Calculated properties

Within optB88-vdW, FeCoSi in P-62m is found to have a density of states within about 0.4 eV of the Fermi level of 0.885 states/eV per atom, a spin polarisation near the Fermi level of -52.96 % and a largest spin moment on one atom of 2.185 μB.